Simulation summary

## the aqueous half-reaction [MoOF5(OH)]²⁻ + H⁺ + e⁻ ⇌ [MoOF5]²⁻ + H2O
ωB97M-V/C-PCM//B3LYP-D4 with no outer waters results
remark: the same calculation in ωB97M-V/SMD missed its lab check
standard reduction potential vs SHE: 1.59 V

## aqueous half-reaction [MoO3F(OH)]²⁻ + H2O + e⁻ ⇌ [MoO2F(OH)3]³⁻
ωB97M-V/SMD//B3LYP-D4 with no outer waters and a literature proton hydration energy results
remark: this method missed its lab check; the method's mean absolute error on like measurements is 0.49 V
standard reduction potential vs SHE: -1.63 V

## aqueous half-reaction [Cu(OH)(H2O)5]⁺ + H⁺ + e⁻ ⇌ [Cu(H2O)4]⁺ + 2 H2O
r²SCAN-D4/SMD//B3LYP-D4 with 12 explicit outer waters results
remark: the method's mean absolute error on like measurements is 0.30 V
standard reduction potential vs SHE: 0.18 V

## aqueous half-reaction [Cu(NO2)(H2O)5]⁺ + e⁻ ⇌ [Cu(NO2)(H2O)3] + 2 H2O, ligand, in any protonation state: nitrite
LC-ωPBE-D3(BJ)/SMD//B3LYP-D4 with no outer waters and a literature proton hydration energy results
remark: the same calculation in ωB97M-V/SMD missed its lab check; the method's mean absolute error on like measurements is 0.44 V
standard reduction potential vs SHE: 0.70 V

## aqueous ([TeO(OH)5]⁻ + 2 H⁺)/([TeO2(OH)]⁻ + 3 H2O) half-cell (n = 2)
r²SCAN-D4/SMD//B3LYP-D4 with no outer waters results
remark: the same calculation in ωB97M-V/SMD missed its lab check; the method's mean absolute error on like measurements is 0.26 V
standard reduction potential vs SHE: 0.88 V

## [FeCl2(H2O)4]⁺/⁰ couple in water
ωB97M-V/SMD//B3LYP-D4 with no outer waters and a literature proton hydration energy results
remark: this method missed its lab check; the method's mean absolute error on like measurements is 0.49 V
standard reduction potential vs SHE: 1.22 V